Relaxed structures from a DFT study of interstitial O at the threading screw (c-type) dislocation in GaN (P63mc)

They can include metastable forms and reference structures, such as a clean host or a free molecule. Learned potentials proposed many of the starting structures, and made any amorphous part.

The defect in the dipole's cell (Ga336N336O), relaxed in r2SCAN:
673
Lattice="17.5781 -19.2567 2.5678 20.6375 19.2567 -2.5087 0 0 10.3674" pbc="T T T"
N 15.382 13.296 -1.356
N 16.965 10.534 -1.323
N 23.31 10.571 -1.312
N 24.898 13.33 -1.297
N 20.138 10.554 -1.24
N 18.549 13.311 -1.173
N 21.723 13.326 -1.158
N 23.296 16.093 -0.989
Ga 13.746 8.698 -0.901
Ga 26.518 8.731 -0.911
N 20.12 16.082 -0.936
Ga 15.346 11.445 -0.774
Ga 15.339 5.949 -0.652
Ga 24.896 6.014 -0.705
Ga 16.938 8.7 -0.673
Ga 23.321 8.737 -0.679
Ga 24.926 11.478 -0.742
Ga 20.131 8.718 -0.598
Ga 18.537 11.457 -0.606
Ga 21.73 11.473 -0.597
Ga 18.534 5.964 -0.509
Ga 21.721 5.984 -0.524
Ga 16.94 14.201 -0.543
Ga 23.325 14.222 -0.51
Ga 23.297 3.254 -0.365
Ga 20.131 14.212 -0.449
N 4.25 3.243 -0.25
Ga 16.945 3.213 -0.326
Ga 20.129 3.228 -0.283
Ga 18.522 16.954 -0.222
Ga 21.709 16.965 -0.219
Ga 12.195 0.461 0.021
Ga 15.378 0.466 -0.008
Ga 18.553 0.47 0.003
Ga 21.704 0.485 0.007
Ga 24.788 0.52 -0.025
N 32.816 3.211 -0.023
N 7.495 3.233 0.061
N 9.264 0.388 0.234
Ga 2.634 2.29 0.231
Ga 23.373 -2.261 0.387
Ga 5.828 2.288 0.354
Ga 34.462 2.264 0.374
N 31.225 5.96 0.44
N 28.245 -3.168 0.549
Ga 13.824 -2.286 0.478
N 9.051 5.954 0.51
Ga 26.544 -2.227 0.618
Ga 31.269 2.251 0.62
N 29.584 3.199 0.574
N 10.618 8.711 0.711
N 29.654 8.728 0.71
Ga 24.976 -5.012 0.803
N 8.949 -3.147 0.77
N 10.738 3.216 0.812
Ga 32.867 5.012 0.823
N 29.787 -5.952 0.851
N 7.432 -5.926 0.909
Ga 12.244 -5.026 0.9
Ga 10.635 -2.245 0.934
Ga 9.05 2.386 0.876
Ga 7.392 5.034 0.877
N 28.058 5.963 0.887
N 12.218 5.948 0.981
N 26.482 8.732 1.045
Ga 10.651 -7.774 1.127
Ga 26.566 -7.777 1.101
N 13.789 8.701 1.055
Ga 28.14 -4.997 1.229
N 31.366 -3.178 1.235
N 24.891 5.963 1.249
Ga 8.984 7.783 1.161
N 15.387 11.446 1.178
N 24.899 11.497 1.214
N 5.816 -3.164 1.312
N 26.483 3.18 1.274
Ga 29.707 5.018 1.261
N 15.367 5.922 1.305
N 16.959 8.689 1.28
N 23.307 8.726 1.274
N 18.551 11.463 1.347
Ga 9.065 -4.986 1.354
N 13.796 3.138 1.442
Ga 10.579 5.025 1.398
N 18.545 5.935 1.446
N 21.72 5.952 1.431
N 20.133 8.709 1.355
N 21.723 11.482 1.356
N 16.977 14.22 1.409
N 23.31 14.253 1.445
Ga 7.479 -7.772 1.483
Ga 29.735 -7.791 1.475
N 29.597 -0.315 1.54
Ga 28.112 7.801 1.514
N 20.139 14.235 1.504
N 34.524 -3.18 1.55
N 28.258 0.333 1.586
N 16.966 3.167 1.631
N 23.32 3.189 1.593
Ga 12.16 7.788 1.55
Ga 31.328 -5.06 1.738
Ga 29.702 -2.304 1.725
N 7.163 -0.371 1.661
N 20.144 3.182 1.673
Ga 13.752 10.538 1.67
Ga 26.523 10.565 1.7
N 18.552 16.989 1.73
N 21.717 17.001 1.735
Ga 5.879 -5.031 1.778
N 4.165 -0.39 1.806
Ga 28.15 2.32 1.763
Ga 26.52 5.062 1.775
Ga 15.343 7.783 1.85
Ga 24.925 7.816 1.827
Ga 7.399 -2.253 1.885
N 1.024 -0.41 1.857
N 32.868 -0.4 1.873
N 36.065 -0.416 1.93
N 15.409 0.395 1.948
N 24.942 0.424 1.94
Ga 13.747 5.028 1.875
Ga 16.949 10.527 1.907
Ga 23.333 10.562 1.919
Ga 15.367 13.259 1.873
Ga 24.931 13.318 1.931
N 12.249 0.291 1.976
N 18.581 0.419 1.96
N 21.761 0.428 1.967
Ga 18.541 7.791 2
Ga 21.734 7.807 1.993
Ga 20.14 10.546 1.991
Ga 12.226 2.22 2.057
Ga 16.945 5.041 2.1
Ga 23.329 5.063 2.064
Ga 18.546 13.283 2.057
Ga 21.737 13.302 2.072
N 18.611 -16.022 2.248
Ga 4.252 -2.279 2.187
Ga 32.911 -2.306 2.197
N 2.618 2.352 2.187
Ga 20.139 5.052 2.157
Ga 23.327 16.057 2.238
N 15.399 -16.031 2.297
N 17.014 -2.338 2.277
N 20.206 -2.326 2.263
N 23.41 -2.318 2.35
Ga 8.805 0.343 2.308
Ga 15.376 2.287 2.319
Ga 24.932 2.322 2.254
N 34.433 2.332 2.334
N 5.804 2.381 2.303
Ga 20.135 16.039 2.292
N 13.836 -2.363 2.43
Ga 18.558 2.3 2.395
Ga 21.744 2.311 2.386
N 16.999 -13.292 2.495
N 20.211 -13.283 2.509
N 18.613 -5.073 2.485
N 21.813 -5.062 2.541
N 13.786 -13.298 2.635
N 18.607 -10.55 2.603
N 17.009 -7.816 2.625
N 20.213 -7.807 2.619
N 15.418 -5.083 2.579
N 26.642 -2.367 2.601
Ga 2.603 0.463 2.59
Ga 5.718 0.475 2.584
N 31.199 2.376 2.596
N 23.426 -13.285 2.695
N 15.399 -10.558 2.673
N 21.815 -10.544 2.688
Ga 17.001 -0.454 2.699
Ga 26.524 -0.469 2.695
Ga 20.175 -0.444 2.703
Ga 23.355 -0.427 2.737
Ga 34.471 0.435 2.693
Ga 31.29 0.469 2.66
Ga 37.655 0.452 2.67
Ga 17.017 -16.974 2.799
N 13.811 -7.82 2.784
N 23.415 -7.797 2.766
N 25.011 -5.048 2.761
Ga 13.843 -0.461 2.752
N 8.963 2.27 2.831
N 7.421 5.062 2.831
N 32.837 5.056 2.779
N 12.197 -10.543 2.89
N 25.018 -10.542 2.927
N 12.232 -5.093 2.852
N 10.68 -2.422 2.894
Ga 18.615 -3.202 2.978
Ga 21.802 -3.187 3.019
Ga 4.202 3.215 2.976
Ga 15.414 -14.23 3.113
Ga 18.606 -14.221 3.055
Ga 21.793 -14.217 3.148
N 10.609 -7.774 3.084
N 26.608 -7.781 3.059
Ga 15.443 -3.213 3.063
Ga 10.717 -0.536 3.106
N 9.03 7.77 3.119
Ga 17.014 -11.474 3.229
Ga 20.201 -11.465 3.239
Ga 17.027 -5.964 3.2
Ga 20.209 -5.951 3.185
N 28.218 -5.021 3.192
Ga 24.998 -3.165 3.207
Ga 32.846 3.169 3.201
N 29.632 5.037 3.222
Ga 15.428 -8.725 3.333
Ga 18.613 -8.714 3.254
Ga 21.798 -8.705 3.328
Ga 23.392 -5.939 3.324
N 9.011 -4.992 3.315
Ga 7.377 3.181 3.273
Ga 13.823 -11.477 3.37
Ga 23.385 -11.463 3.408
N 7.433 -7.755 3.441
N 29.784 -7.789 3.432
Ga 13.853 -5.978 3.376
Ga 12.302 -3.243 3.359
N 10.624 4.972 3.36
N 12.201 7.754 3.508
N 28.067 7.799 3.471
Ga 12.238 -8.71 3.555
Ga 24.978 -8.702 3.552
Ga 26.566 -5.932 3.635
N 29.93 -2.335 3.641
N 13.789 10.528 3.626
Ga 10.647 -11.473 3.654
Ga 10.656 -5.937 3.716
N 31.407 -5.069 3.686
N 5.846 -4.98 3.736
N 27.924 2.335 3.677
N 26.448 5.069 3.725
Ga 8.977 5.927 3.734
Ga 31.286 5.941 3.667
N 26.488 10.567 3.655
Ga 28.201 -3.195 3.801
N 7.431 -2.172 3.844
Ga 29.638 3.213 3.822
N 13.792 4.986 3.832
N 15.374 7.764 3.805
N 24.889 7.814 3.78
N 15.383 13.295 3.824
Ga 9.063 -8.698 3.883
Ga 28.148 -8.709 3.892
N 21.721 7.797 3.945
Ga 10.57 8.7 3.938
Ga 29.702 8.718 3.937
N 16.967 10.533 3.859
N 20.139 10.552 3.944
N 23.312 10.568 3.873
N 24.898 13.33 3.887
Ga 9.081 -3.167 3.975
N 12.24 2.176 4.002
Ga 10.564 3.138 4.005
N 23.297 5.043 4.016
N 18.55 7.779 3.952
N 18.549 13.31 4.011
N 21.724 13.325 4.026
Ga 29.743 -5.963 4.08
Ga 7.48 -5.932 4.136
N 32.993 -2.277 4.146
N 4.257 -2.232 4.143
N 16.962 5.012 4.054
N 20.134 5.028 4.11
Ga 28.104 5.975 4.117
N 24.866 2.29 4.203
Ga 12.151 5.932 4.208
N 20.118 16.083 4.247
N 23.295 16.093 4.195
N 15.38 2.246 4.272
N 18.555 2.265 4.349
N 21.722 2.276 4.339
Ga 13.747 8.697 4.283
Ga 26.52 8.729 4.273
Ga 15.348 11.445 4.407
Ga 24.926 11.477 4.442
Ga 31.382 -3.288 4.466
Ga 5.899 -3.176 4.536
N 2.65 0.503 4.542
N 5.851 0.537 4.516
Ga 26.478 3.289 4.517
Ga 15.341 5.948 4.532
Ga 24.909 6 4.478
Ga 16.94 8.699 4.51
Ga 23.324 8.733 4.504
Ga 29.881 -0.602 4.617
N 26.4 -0.475 4.635
N 31.456 0.482 4.602
N 34.532 0.482 4.646
N 37.686 0.491 4.623
Ga 27.986 0.594 4.632
Ga 20.133 8.716 4.586
Ga 18.537 11.456 4.577
Ga 21.731 11.471 4.586
Ga 16.939 14.202 4.639
N 13.776 -0.51 4.708
N 16.977 -0.492 4.654
N 20.16 -0.481 4.657
N 23.32 -0.471 4.688
Ga 13.741 3.199 4.664
Ga 18.537 5.962 4.675
Ga 21.727 5.979 4.661
Ga 20.131 14.211 4.734
Ga 23.325 14.222 4.674
N 17.002 -16.919 4.756
Ga 34.533 -3.239 4.776
Ga 23.32 3.244 4.822
N 18.603 -3.227 4.933
Ga 7.509 -0.402 4.9
N 4.25 3.243 4.933
Ga 16.95 3.212 4.858
Ga 20.14 3.224 4.901
N 18.602 -14.175 5.01
N 15.394 -3.234 5.02
N 21.812 -3.219 4.976
Ga 4.262 -0.448 5.039
Ga 18.519 16.954 4.959
Ga 21.708 16.965 4.964
N 15.4 -14.186 5.068
N 21.801 -14.164 5.101
N 20.217 -5.962 5.14
Ga 1.066 -0.462 5.086
Ga 32.958 -0.513 5.11
N 10.466 -0.406 5.086
N 17.005 -11.446 5.183
N 20.209 -11.437 5.193
N 18.612 -8.704 5.208
N 17.008 -5.969 5.155
N 25.033 -3.203 5.169
Ga 36.108 -0.479 5.158
Ga 12.198 0.461 5.205
Ga 15.384 0.466 5.176
Ga 18.568 0.47 5.188
Ga 21.741 0.485 5.198
Ga 24.903 0.515 5.169
N 7.495 3.233 5.245
N 32.821 3.216 5.163
N 13.8 -11.453 5.326
N 15.404 -8.71 5.287
N 21.819 -8.7 5.283
N 13.798 -5.966 5.332
N 23.428 -5.955 5.281
N 12.168 -3.208 5.322
N 23.412 -11.445 5.362
N 9.265 0.388 5.418
Ga 2.634 2.29 5.415
Ga 15.408 -16.065 5.523
Ga 18.599 -16.05 5.476
N 12.2 -8.705 5.512
N 25.02 -8.711 5.509
Ga 17.009 -2.285 5.506
Ga 20.198 -2.278 5.49
Ga 5.828 2.288 5.537
N 10.607 -11.466 5.611
N 26.628 -5.951 5.594
Ga 23.388 -2.257 5.574
Ga 34.463 2.262 5.556
N 31.226 5.96 5.625
Ga 17.007 -13.306 5.724
Ga 20.192 -13.295 5.738
N 10.592 -5.937 5.675
Ga 18.613 -5.036 5.714
N 28.256 -3.174 5.743
Ga 13.826 -2.285 5.662
N 9.051 5.954 5.694
Ga 18.605 -10.546 5.833
N 9.021 -8.7 5.839
N 28.197 -8.725 5.849
Ga 20.205 -7.786 5.849
Ga 15.427 -5.041 5.809
Ga 21.802 -5.024 5.77
Ga 26.572 -2.213 5.831
Ga 31.277 2.241 5.809
N 29.595 3.197 5.759
Ga 13.821 -13.315 5.861
Ga 23.376 -13.298 5.921
Ga 15.419 -10.554 5.902
Ga 21.793 -10.539 5.916
Ga 17.018 -7.795 5.856
N 10.618 8.708 5.895
N 29.655 8.729 5.894
Ga 13.833 -7.795 6.015
Ga 23.393 -7.779 5.995
N 29.789 -5.956 6.035
Ga 24.986 -5.006 5.989
N 8.95 -3.147 5.954
N 10.738 3.216 5.997
Ga 32.867 5.013 6.008
Ga 12.236 -10.55 6.118
N 7.432 -5.925 6.093
Ga 12.245 -5.025 6.084
Ga 10.635 -2.245 6.117
Ga 9.05 2.386 6.059
Ga 7.392 5.034 6.061
N 28.063 5.964 6.071
Ga 24.979 -10.548 6.154
N 12.219 5.946 6.165
N 13.79 8.696 6.238
N 26.484 8.732 6.229
Ga 10.651 -7.773 6.31
Ga 26.568 -7.776 6.286
Ga 8.983 7.782 6.345
Ga 28.148 -4.996 6.422
N 31.366 -3.18 6.409
Ga 29.706 5.007 6.447
N 24.896 5.96 6.431
N 15.395 11.429 6.36
N 24.9 11.497 6.397
Ga 9.065 -4.986 6.538
N 5.816 -3.164 6.495
N 26.503 3.177 6.465
N 15.368 5.92 6.489
N 16.963 8.682 6.464
N 20.136 8.705 6.539
N 23.309 8.724 6.458
N 18.554 11.46 6.53
N 21.725 11.481 6.539
N 28.271 0.34 6.636
N 13.798 3.137 6.625
Ga 10.579 5.025 6.582
N 18.548 5.931 6.63
N 21.726 5.947 6.615
N 16.983 14.216 6.593
N 23.312 14.252 6.629
Ga 7.479 -7.772 6.667
Ga 29.737 -7.793 6.659
N 34.52 -3.179 6.733
N 29.635 -0.314 6.663
Ga 12.16 7.787 6.734
Ga 28.113 7.799 6.698
N 20.142 14.234 6.687
N 7.163 -0.371 6.845
N 16.969 3.165 6.815
N 23.337 3.178 6.778
Ga 31.331 -5.055 6.913
Ga 29.736 -2.252 6.892
Ga 28.13 2.243 6.922
N 20.152 3.177 6.857
Ga 13.755 10.532 6.853
Ga 26.524 10.565 6.883
N 18.561 16.99 6.913
N 21.72 17.001 6.918
Ga 5.879 -5.031 6.962
N 1.022 -0.41 7.041
N 4.165 -0.39 6.989
Ga 26.525 5.054 6.952
Ga 15.344 7.78 7.033
Ga 24.927 7.812 7.009
Ga 7.399 -2.253 7.069
N 32.845 -0.4 7.074
N 36.06 -0.416 7.115
N 15.414 0.394 7.131
N 18.592 0.417 7.143
N 25.048 0.389 7.131
Ga 13.748 5.027 7.058
Ga 16.955 10.518 7.091
Ga 23.334 10.561 7.102
Ga 15.385 13.235 7.058
Ga 24.932 13.318 7.114
N 12.251 0.291 7.16
N 21.79 0.422 7.153
Ga 12.227 2.219 7.24
Ga 23.337 5.055 7.245
Ga 18.544 7.787 7.183
Ga 21.737 7.803 7.176
Ga 20.143 10.543 7.175
Ga 18.552 13.28 7.241
Ga 16.946 5.04 7.283
Ga 20.143 5.049 7.34
Ga 21.739 13.301 7.255
N 18.612 -16.023 7.432
Ga 4.252 -2.279 7.37
N 20.213 -2.327 7.446
Ga 32.903 -2.306 7.383
Ga 24.953 2.289 7.429
N 2.617 2.352 7.371
Ga 23.329 16.057 7.421
N 15.401 -16.031 7.481
N 17.018 -2.338 7.46
N 23.425 -2.325 7.532
Ga 8.806 0.343 7.492
Ga 15.378 2.286 7.502
N 34.427 2.332 7.516
N 5.804 2.381 7.487
Ga 20.14 16.038 7.475
N 13.838 -2.363 7.614
Ga 18.562 2.298 7.578
Ga 21.754 2.306 7.569
N 16.999 -13.291 7.679
N 20.211 -13.283 7.693
N 18.615 -5.072 7.668
N 21.817 -5.06 7.725
N 13.787 -13.296 7.819
N 18.607 -10.549 7.786
N 17.01 -7.815 7.809
N 20.214 -7.806 7.803
N 15.419 -5.083 7.763
N 26.68 -2.361 7.817
Ga 31.196 0.434 7.836
Ga 2.602 0.463 7.774
Ga 5.718 0.475 7.767
N 31.184 2.352 7.794
N 23.426 -13.284 7.879
N 15.4 -10.557 7.857
N 21.816 -10.543 7.871
N 23.417 -7.795 7.95
N 25.021 -5.043 7.944
Ga 13.846 -0.461 7.935
Ga 17.007 -0.455 7.882
Ga 20.192 -0.445 7.883
Ga 23.414 -0.429 7.9
Ga 34.455 0.434 7.868
Ga 37.651 0.451 7.853
Ga 17.017 -16.974 7.983
N 13.811 -7.819 7.968
N 12.233 -5.093 8.036
Ga 26.783 -0.456 7.958
N 8.962 2.27 8.014
N 32.831 5.048 7.964
N 7.421 5.062 8.014
N 12.197 -10.542 8.074
N 25.018 -10.542 8.111
N 10.681 -2.422 8.077
Ga 18.606 -14.221 8.239
N 26.61 -7.781 8.243
Ga 15.445 -3.212 8.247
Ga 18.619 -3.201 8.161
Ga 21.812 -3.184 8.203
Ga 4.201 3.214 8.159
Ga 15.414 -14.23 8.297
Ga 21.793 -14.217 8.331
N 10.609 -7.774 8.268
Ga 10.718 -0.536 8.288
N 9.03 7.77 8.303
Ga 17.014 -11.474 8.413
Ga 20.202 -11.464 8.423
Ga 18.614 -8.713 8.438
Ga 17.028 -5.963 8.384
Ga 20.212 -5.95 8.368
N 28.229 -5.031 8.383
Ga 25.018 -3.153 8.388
Ga 32.832 3.157 8.381
N 29.621 5.028 8.41
Ga 15.429 -8.725 8.516
Ga 21.799 -8.703 8.512
Ga 23.398 -5.935 8.506
N 9.012 -4.992 8.499
Ga 12.303 -3.243 8.543
Ga 7.376 3.181 8.457
N 10.623 4.973 8.543
Ga 13.824 -11.477 8.554
Ga 23.385 -11.462 8.591
N 7.434 -7.755 8.624
N 29.787 -7.798 8.616
Ga 13.854 -5.978 8.559
Ga 12.238 -8.71 8.739
Ga 24.979 -8.701 8.735
N 12.2 7.754 8.692
N 28.066 7.8 8.655
Ga 10.647 -11.474 8.838
Ga 26.571 -5.93 8.818
N 30.02 -2.425 8.828
Ga 31.279 5.933 8.848
N 13.787 10.53 8.809
N 26.488 10.568 8.839
Ga 10.656 -5.937 8.9
N 31.432 -5.114 8.863
N 5.847 -4.98 8.92
N 27.87 2.335 8.892
N 26.432 5.09 8.904
Ga 8.976 5.928 8.918
Ga 28.245 -3.191 8.969
N 7.431 -2.171 9.028
O 28.65 -0.269 8.998
Ga 29.599 3.197 8.995
N 13.791 4.987 9.016
N 15.372 7.765 8.989
N 24.885 7.822 8.962
Ga 9.064 -8.698 9.067
Ga 28.148 -8.711 9.075
N 18.549 7.781 9.136
N 21.719 7.8 9.129
Ga 10.569 8.701 9.122
Ga 29.701 8.717 9.121
Ga 9.082 -3.166 9.158
N 12.237 2.176 9.185
Ga 10.562 3.138 9.188
N 16.96 5.013 9.237
N 23.29 5.049 9.199
Ga 29.751 -5.972 9.261
Ga 7.48 -5.932 9.32
N 33.012 -2.283 9.337
N 4.259 -2.232 9.326
N 20.129 5.03 9.293
Ga 28.098 5.976 9.299
N 24.833 2.291 9.383
Ga 12.15 5.932 9.392
N 15.376 2.246 9.456
N 18.547 2.265 9.532
N 21.706 2.278 9.522
Ga 31.443 -3.357 9.655
Ga 5.9 -3.176 9.72
N 2.65 0.503 9.726
N 5.851 0.537 9.7
Ga 26.431 3.326 9.69
N 16.967 -0.493 9.836
N 20.135 -0.486 9.836
N 31.407 0.463 9.802
N 34.53 0.489 9.823
N 37.685 0.492 9.807
Ga 13.738 3.2 9.848
N 16.999 -16.92 9.94
N 13.772 -0.511 9.891
N 23.254 -0.489 9.851
N 26.276 -0.489 9.907
Ga 34.551 -3.242 9.962
Ga 30.031 -0.812 9.959
N 18.597 -3.23 10.116
Ga 7.508 -0.402 10.084
Ga 27.699 0.755 10.092
N 18.601 -14.176 10.194
N 15.391 -3.236 10.203
N 21.8 -3.225 10.16
Ga 4.262 -0.448 10.223
N 15.397 -14.188 10.252
N 21.8 -14.165 10.285
N 17.005 -5.971 10.338
N 20.213 -5.965 10.323
N 25.008 -3.22 10.347
Ga 1.065 -0.461 10.269
Ga 32.964 -0.503 10.275
Ga 36.107 -0.477 10.339
N 10.465 -0.407 10.269
N 17.003 -11.447 10.367
N 20.208 -11.438 10.376
N 18.61 -8.706 10.391
N 13.798 -11.457 10.51
N 23.412 -11.445 10.546
N 15.403 -8.712 10.471
N 21.817 -8.702 10.466
N 13.796 -5.967 10.516
N 23.422 -5.961 10.464
N 12.167 -3.209 10.506
Ga 15.403 -16.068 10.706
Ga 18.597 -16.051 10.66
N 12.198 -8.708 10.696
N 25.019 -8.712 10.692
Ga 17.005 -2.286 10.689
Ga 20.19 -2.28 10.673
N 10.604 -11.471 10.796
N 26.622 -5.951 10.778
Ga 17.005 -13.307 10.907
Ga 20.191 -13.295 10.922
N 10.592 -5.937 10.859
Ga 18.61 -5.037 10.898
Ga 13.816 -13.32 11.044
Ga 18.604 -10.547 11.016
N 9.021 -8.701 11.023
N 28.196 -8.724 11.033
Ga 17.016 -7.796 11.039
Ga 20.203 -7.788 11.032
Ga 15.425 -5.042 10.993
Ga 21.797 -5.029 10.953
Ga 23.376 -13.299 11.104
Ga 15.417 -10.556 11.086
Ga 21.792 -10.541 11.1
Ga 13.831 -7.797 11.198
Ga 23.39 -7.782 11.178
Ga 12.234 -10.553 11.301
Ga 24.978 -10.549 11.338
